Calculated properties

Task: estimate the r2SCAN+U+rVV10 result for trigonal Mg₂VO₃ [P-3m1, no. 164].
Answer: magnetization M 0.00 μB per atom

Task: estimate the DFT-r2SCAN result for β-cuprous thiocyanate [P6₃mc, no. 186].
Answer: magnetization M 0.00 μB per atom